Compound	Space group	System	Functional	Remark	Result
gas-phase oxidative-addition pathway from IrCl3 + NH3 to IrH(NH2)Cl3	-	-	transition-state theory with Eckart tunneling on ωB97M-V//ωB97X-D3(BJ)	this method missed its lab check on rates; needs a change of spin, so may be far slower; may be far slower at low pressure; the pair may be trapped as a complex; strong spin-orbit coupling is left out	log10 of the rate constant in cm³ molecule⁻¹ s⁻¹ (100 °C, triplet path, high-pressure limit) -14.1; log10 of the rate constant in cm³ molecule⁻¹ s⁻¹ (200 °C, triplet path, high-pressure limit) -14.1; log10 of the rate constant in cm³ molecule⁻¹ s⁻¹ (300 °C, triplet path, high-pressure limit) -14.0; log10 of the rate constant in cm³ molecule⁻¹ s⁻¹ (400 °C, triplet path, high-pressure limit) -13.8
gaseous dimanganese decacarbonyl (Mn2(CO)10)	-	Mn atom (bonded to 5 C and Mn; one of 2 alike), single molecule in vacuum	r2SCAN ΔSCF on r2SCAN+rVV10 geometries	its lab check passed, but lacked some of these elements; less sure for a transition metal in a compound	core-level Mn 2p3/2 binding-energy shift (relative to Mn bonded to 8 C in gaseous Mn(MeCp)(CO)3) 0.81 eV; initial-state part of the Mn 2p3/2 shift (relative to Mn bonded to 8 C in gaseous Mn(MeCp)(CO)3) 1.12 eV; final-state (screening) part of the Mn 2p3/2 shift (relative to Mn bonded to 8 C in gaseous Mn(MeCp)(CO)3) -0.31 eV
Hf(NH$_2$)Cl$_2$* → Hf(NH$_2$)Cl* + Cl* on Hf/N-terminated HfN(100)	-	-	harmonic transition-state theory on r2SCAN+rVV10//rev-vdW-DF2	the same calculation in rev-vdW-DF2 missed its lab check on barriers; the program warned about an electronic state	log10 of the backward rate constant in s⁻¹ (300 °C, per site at unit coverages) 8.4
H-covered 3C-SiC(001)-2×1	-	gain peak (mostly the Si-H stretch of SiH bonded to two C and Si) in the infrared difference spectrum (after less before, reacting groups only, field normal to the surface, 20 cm-1 line width) of the step CH3(g) + H* → CH4(g) (at a surface Si atom), computational cell 1.5 nm² in area	r2SCAN+rVV10	not checked against measurements; the product may have lower forms	infrared intensity gained (per cell, as that of one line of the same height) 15 km/mol
gaseous Si(OH)3	-	name: trihydroxosilicon	B2GP-PLYP-D3(BJ)//ωB97X-D3(BJ)	not checked against measurements	vertical ionization energy 8.19 eV; adiabatic ionization energy 6.68 eV; vertical electron affinity 0.59 eV; adiabatic electron affinity 1.24 eV; anion vertical detachment energy 2.11 eV
amorphous GaZnO_x (Ga/Zn = 1/1)	-	O atom (neighbours Ga at 1.79 Å (which has 3 O), Zn at 1.89 Å (4 O), Zn at 1.91 Å (5 O); 2.78 Å from the defect) at an O vacancy (charge +1; the missing O was bonded to 2 Ga and 1 Zn; nearest metals Ga at 1.7 Å, Ga at 1.9 Å, Zn at 2.6 Å, Zn at 2.8 Å and Ga at 3.3 Å)	LAK on r2SCAN geometries	a learned potential made the glass; it may ionize in a larger cell; this form is never the stable one in HSE06	net s spin on the atom (in its PAW sphere) 0.005 electrons; net p spin on the atom (in its PAW sphere) 0.049 electrons
gaseous Ru(allyl)2	-	name: bis(allyl)ruthenium	ωB97X-D3(BJ)	a ground state's spin is unsure	zero-point energy 3.861 eV
LuPt	Pnma, no. 62	lattice constants b < c < a	DFT-r2SCAN	-	lattice constant a 6.844 Å; lattice constant b 4.420 Å; lattice constant c 5.469 Å
SiH2Cl2 adsorbed on Ni-terminated δ-Ni2Si(100) (axes b < a < c) precovered with 2.9 CH2CHCH2 per nm²	-	slab area 1.05 × 10⁻¹⁴ cm² per cell	rev-vdW-DF2	the layer rearranges into a higher form than its reference, and a lower one may exist	shortest bond from adsorbate Si to surface Ni 2.21 Å; shortest bond from adsorbate H to surface Ni 1.56 Å; longest Cl-Si bond length within the adsorbate 2.11 Å; longest Si-H bond length within the adsorbate 1.77 Å
Cl atom transfer from adsorbed SiCl$_2$N(CH$_3$)$_2$ to the Si-terminated TaSi$_2$(10$\bar{1}$2) surface, leaving SiClN(CH$_3$)$_2$*	-	-	optB88-vdW//rev-vdW-DF2	the same calculation in rev-vdW-DF2 missed its lab check; the barrier may be far too high, as the path may not begin at the reactant's lowest pose	activation barrier from the adsorbed reactant 0.71 eV
gas-phase dissociative electron attachment e⁻ + Al(iPr)Cl2 → AlCl2⁻ + iPr	-	-	r2SCAN-D4//ωB97X-D3(BJ)	not checked against measurements	thermochemical threshold energy at 0 K 0.69 eV
gas-phase dissociation SeMe(CF3)⁺ → Se(CF3)⁺ + CH3	-	-	ωB97M-V//ωB97X-D3(BJ)	not checked against measurements	dissociation energy at 0 K 3.54 eV
t-Hf$_{0.5}$Zr$_{0.5}$O$_2$:Sc (P42/nmc) with 6.25% Sc on the cation sublattice and 1.56% charge-compensating V_O on the O sublattice	-	in-plane lattice fixed to the polar phase's (111) plane at +2% biaxial strain, most stable orientation of this phase, one Hf$_{15}$Zr$_{15}$Sc$_2$O$_{63}$ special quasirandom structure	r2SCAN+rVV10	this method missed its lab check; the tetragonal cell is distorted, and is tetragonal only on average	mean static permittivity (at fixed strain) 33.8; static permittivity normal to the film (at fixed strain, with its fourfold axis at about 55° to the film's normal) 25.7; lowest principal static permittivity (at fixed strain) 19.7; middle principal static permittivity (at fixed strain) 31.9; highest principal static permittivity (at fixed strain) 49.9
Al(C$_2$H$_5$)$_2$Cl* → Al(C$_2$H$_5$)Cl* + C$_2$H$_5$* on Al/Ir-terminated IrAl(110)	-	-	rev-vdW-DF2	this method puts whole depositions too far uphill	reaction energy (each species adsorbed separately) -0.29 eV
interstitial H near the interface of amorphous Al2O3 on amorphous SiO2	-	4.9 Å into the amorphous Al2O3 from interface 2, bonded to 1 O at charge +1, bonded to 2 Al at charge -1	DFT-HSE06	one site in one model; includes a wider rearrangement of the stack; the H stays a proton, with its electrons on the stack's own atoms; not converged with the cell's size; this method missed its lab check	effective correlation energy U (charge 0) -3.26 eV
Ti at the Rh(111)/Ti-terminated TiN(111) coincidence interface	-	A = 1.00 nm² per solute, coincidence lattice of 16:13 surface meshes, azimuthal rotation 13.9°, TiN strained by -0.4% and -0.4%	DFT-r2SCAN	not checked against measurements; an idealized interface, with no sites tried inside the TiN; the conductor would break within itself first	free-surface segregation energy from a substitutional site in bulk Rh (negative if bound) (solute on the Rh fracture surface) -0.32 eV
Co (cobalt)	P6$_3$/mmc, no. 194	(0001) cleavage through a layer of substitutional P on Co sites, P areal density 4.78 nm⁻², i.e. 1 per 4 in-plane primitive cells, uncharged cell, interlayer spacing 1.98 Å at the cut	r2SCAN+rVV10 on rescaled PBEsol geometries	not checked against measurements	relaxed work of separation (both faces together) 4.24 J/m²
CH3CH(CH3)CHC(CH3)CH3 adsorbed on Ru(0001)	-	-	rev-vdW-DF2	this method missed its lab check	adsorption energy (negative if bound) -1.35 eV; formation energy (against CH4(g) and H2(g)) 3.72 eV
gaseous RhF(NH2)⁺	-	triplet, cation of: amidofluororhodium	ωB97M-V//ωB97X-D3(BJ)	the singlet is spin-contaminated, so the true gap may differ much; a ground state's spin is unsure	electronic energy of the singlet relative to the triplet 0.05 eV
F on O's site in amorphous In-Ga-Zn oxide (In:Ga:Zn = 2:1:2)	-	at an O site originally bonded to Ga at 1.80 Å, Zn at 1.96 Å, In at 2.10 Å, Fermi level at the conduction band minimum, against ½F2 and ½O2	HISS	a learned potential made the glass; not checked against measurements; one site in one model	formation energy (charge +1) -0.07 eV; formation energy (charge -1) 0.99 eV
Mo(NH$_3$)(CO)$_5$_ads → Mo(NH$_3$)(CO)$_4$_ads + CO_ads on Mo$_2$N(001) (β phase, Mo/N surface termination)	-	-	RPBE//rev-vdW-DF2	this method puts whole depositions too far uphill	reaction energy (each species adsorbed separately) -0.92 eV
wurtzite AlN alloyed with B at 8.33% of the cation sites	-	single-domain (0001) epitaxial film, -1% biaxial strain, alloy modeled by one Al$_{44}$B$_4$N$_{48}$ SQS	r2SCAN+rVV10	-	clamped-ion piezoelectric constant e33 -0.50 C/m²; internal-strain part of the piezoelectric constant e33 1.66 C/m²; clamped-ion elastic constant C33 515 GPa
CO/hydroxylated m-ZrO$_2$($\bar{1}$11), bridging OH density 4.5 nm⁻²	-	adsorbed as the whole molecule, 0.75 per square nanometre	RPA@PBEsol//r2SCAN+rVV10	not checked against measurements	adsorption energy (negative if bound) -0.33 eV
anion dissociation (IO$_2$⁻ → IO⁻ + O, gas phase)	-	-	ωB97M-V//ωB97X-D3(BJ)	not checked against measurements	dissociation energy at 0 K 2.52 eV